Computed values

r2SCAN+rVV10 predicts that the fcc Pt(110)/rhombohedral AlF<sub>3</sub>(10-14) interface, fit 2 (remark: this method failed a lab check: work of separation) has a work of separation W<sub>sep</sub> of 0.555 J m⁻².
r2SCAN+rVV10 with HSE06 band edges predicts that B<sub>27</sub>-TiB(101) on a PuBr3-type DyCl<sub>3</sub>(001) substrate (remark: this method failed a lab check: a barrier's change between two metals on one substrate; 4f levels left out) has an n-type barrier height of 0.268 eV and a p-type barrier height of 4.52 eV.
r2SCAN with HSE06 band edges predicts that a Ga<sub>3</sub>Zr gate electrode on HfO<sub>2</sub> (remark: a learned potential made the glass; doubtful) has a p-type barrier height of 4.09 eV.
r2SCAN+rVV10 with HSE06 band edges predicts that an YOBr/BiClTe van der Waals heterostructure (remark: this method failed a lab check: barrier for holes) has a valence band lineup (BiClTe measured from YOBr) of 2.09 eV.
r2SCAN+rVV10 with HSE06 band edges predicts that fcc Ag(110) on an orthorhombic MoO<sub>3</sub>(100) substrate (remark: this method failed a lab check: a barrier's change between two metals on one substrate) has an n-type barrier height of 0.269 eV and a p-type barrier height of 2.93 eV.
r2SCAN+rVV10 with HSE06 band edges predicts that tetragonal Ca<sub>2</sub>ZnN<sub>2</sub>(001) on tetragonal Pb<sub>2</sub>ZrTiO<sub>6</sub>(110) [perovskite (100)] has a valence band lineup (Ca<sub>2</sub>ZnN<sub>2</sub> measured from Pb<sub>2</sub>ZrTiO<sub>6</sub>) of 0.938 eV.
r2SCAN+rVV10 predicts that the rock-salt LaBi(100)/monoclinic HgCdO<sub>2</sub>(100) interface has a smallest cross-interface atomic separation of 2.15 Å and an interface dipole barrier of -1.02 eV.
r2SCAN+rVV10 predicts that P-62m Pd2Ge(10-10) on Pm-3m HoMg(100) has a work of separation W<sub>sep</sub> of 3.59 J m⁻², a smallest cross-interface atomic separation of 2.55 Å and a ΔΦ (Pd<sub>2</sub>Ge relative to HoMg) of 1.65 eV.
a dielectric-dependent hybrid+SOC gives the β-In<sub>0.25</sub>Ga<sub>1.75</sub>O<sub>3</sub>/β-Al<sub>0.25</sub>Ga<sub>1.75</sub>O<sub>3</sub> heterojunction on a (010) β-Al<sub>0.25</sub>Ga<sub>1.75</sub>O<sub>3</sub> substrate (remark: this method failed a lab check: barrier for holes) a valence band lineup (β-In<sub>0.25</sub>Ga<sub>1.75</sub>O<sub>3</sub> measured from β-Al<sub>0.25</sub>Ga<sub>1.75</sub>O<sub>3</sub>) of -0.0475 eV.
r2SCAN+rVV10 gives the bcc Li(100)/oP<sub>10</sub>-CrB<sub>4</sub>(101) interface a work of separation W<sub>sep</sub> of 2.35 J m⁻², a smallest cross-interface atomic separation of 2.20 Å and a ΔΦ (Li relative to CrB<sub>4</sub>) of -2.22 eV.
r2SCAN+rVV10 gives C2/m NbTe2(20-1) on I4/mmm WSi2(001) a work of separation W<sub>sep</sub> of 0.990 J m⁻², a smallest cross-interface atomic separation of 2.61 Å and a ΔΦ (NbTe<sub>2</sub> relative to WSi<sub>2</sub>) of 0.374 eV.
r2SCAN predicts that EuAu<sub>4</sub>Si<sub>2</sub> (Cmmm) has a r2SCAN work of adhesion to Mg(0001) of 1.38 J m⁻².